DFT results

CoTeI (space group No. 59) (+2.4% uniaxial strain parallel to [100]) was studied in r2SCAN+rVV10, where its V/N equals 26.5 Å³ per atom.
LaHg3Al (space group No. 107) was studied in DFT-HSE06, where its V/N equals 24.2 Å³ per atom.
ordered In0.25Al0.75N (space group No. 156) (biaxially strained by +0.8% in the (0001) plane) was studied in DFT (LDA), where its V/N equals 11.5 Å³ per atom.
SrAl2Te4 (space group No. 97) (biaxially strained by -1.5% in the (001) plane) was studied in rVV10, where its V/N equals 33.2 Å³ per atom.
Within BLYP+U, Lu2PdAg (space group No. 123) is found to have a V/N of 22.6 Å³ per atom.
Within DFT-PBEsol, LiAgIn2SeS3 (space group No. 1) is found to have a V/N of 23.9 Å³ per atom.
AgHg2InTe3Se (space group No. 8) was studied in PET-MAD-S 1.6 (machine-learned potential), where its V/N equals 33.2 Å³ per atom.
Within DFT-PBEsol, ZnRhF6 (space group No. 148) is found to have a V/N of 12.3 Å³ per atom.
Within SCAN, LiAgO2 (space group C2/m) is found to have a V/N of 10.7 Å³ per atom.
Pb3ZnSe4 (space group No. 123) was studied in PET-OMat-S (machine-learned potential), where its V/N equals 27.9 Å³ per atom.
Mg4ZnCdO6 (space group No. 12) was studied in OFR2, where its V/N equals 10.0 Å³ per atom.
Sr2YAgSe4 (space group No. 10) (pressure: 4 GPa) was studied in PET-OMAD-S (machine-learned potential), where its V/N equals 24.6 Å³ per atom.